formula	space group	system	functional	remark	work function [eV]
AuAsTe$_{4}$(010)	C2/m, #12	8.4 Å slab	r2SCAN+SOC	-	4.42
Pd$_{2}$Cr$_{3}$	-	(110) surface slab, approximately 8 Å thick, with V on the outermost Cr sites	PBEsol	-	4.85
Zn$_{3}$Ni$_{2}$Hf$_{2}$(100)	C2/m, #12	4.1 Å slab	PBEsol	-	3.85
In$_{4}$Ag$_{5}$(001)	P$\bar{1}$, #2	8.8 Å slab	r2SCAN	-	4.15
Zr5S2	C2/c	(001) surface, 12.7 Å film	r2SCAN+SOC	-	3.49
AuPtNb(001)	Cmcm, #63	11.6 Å slab	PBEsol	-	4.91
ZnPt$_{5}$Rh$_{4}$(110)	P4/mmm, #123	3.9 Å slab	PBEsol	-	5.55
GaRh$_{2}$V(100)	I4/mmm, #139	3.9 Å slab	HISS	-	4.69
manganese disilicide(001)	I4/mmm, #139	11.0 Å slab	PBEsol	-	4.60
Mo$_{2}$Ta$_{5}$(101)	I4/mmm, #139	9.6 Å slab	HSE06	-	3.79
lanthanum monoxide(001)	I$\bar{4}$3m, #217	11.1 Å slab	r2SCAN+D3(BJ)-ATM	-	2.38
ZnCu$_{6}$Au$_{5}$(001)	Immm, #71	5.9 Å slab	AM05	doubtful	4.68